Simulation summary

According to r2SCAN+SOC, monoclinic Rh6Ti9Ta in Cm, no. 8 (two solute atoms far from each other) (remark: doubtful: it includes the strain energy of another functional's geometry) has a binding energy E_b of the defect pair (negative for attraction) of -0.659 eV.
At the r2SCAN meta-GGA level, monoclinic B24AuSi7 in Cm, no. 8 (near pair) shows a binding energy E_b of the defect pair (negative for attraction) of -0.210 eV.
At the DFT (PBEsol) level, La6Sc3Pd2Ir10Sb9 in P2 (far pair) (remark: doubtful) shows a binding energy E_b of the defect pair (negative for attraction) of 0.097 eV.
At the PET-OMat-S (machine-learned potential) level, triclinic Mo10Zr10B2C13 in P1, no. 1 (two solute atoms far from each other) (remark: doubtful: the cells may differ in a second way, such as a distortion that only some of them made, so their differences needn't come from the stated change) shows a binding energy E_b of the defect pair (negative for attraction) of 0.332 eV.
At the r2SCAN+D3(BJ)+SOC level, rhombohedral Mo6SrPS7 in R-3, no. 148 (two solute atoms far from each other) (remark: doubtful: it includes the strain energy of another functional's geometry) shows a binding energy E_b of the defect pair (negative for attraction) of -0.135 eV.
At the HSE06 hybrid DFT level, triclinic Ga3NiFe8 in P-1, no. 2 (middle dopant pair) (remark: doubtful: it includes the strain energy of another functional's geometry) shows a binding energy E_b of the defect pair (negative for attraction) of -0.675 eV.
According to PET-OMAD-S (machine-learned potential), monoclinic Ir13Ag2Ta12 in Cm, no. 8 (near pair) (remark: doubtful: the cells may differ in a second way, such as a distortion that only some of them made, so their differences needn't come from the stated change) has a binding energy E_b of the defect pair (negative for attraction) of 0.082 eV.
According to CHGNet 0.3.0 (machine-learned potential), Pb4O7Br in C2/m (far pair) has a binding energy E_b of the defect pair (negative for attraction) of -0.490 eV.